{"compound": "the reaction Al(acac)* → Al* + acac* on Mo(111)", "system": "acac: acetylacetonate", "method": "r²SCAN+rVV10//rev-vdW-DF2", "remark": "the same calculation in rev-vdW-DF2 missed its lab check; DFT didn't follow the whole path", "E_TS − E_IS, with the adsorbed reactant as initial state [eV]": 0.95}
{"compound": "CH3C(C)CHC(CH3)CHO* → CH3C(C)CC(CH3)CHO* + H* on Ru(10-11)", "method": "RPBE//rev-vdW-DF2", "E_TS − E_IS, with the adsorbed reactant as initial state [eV]": 0.66}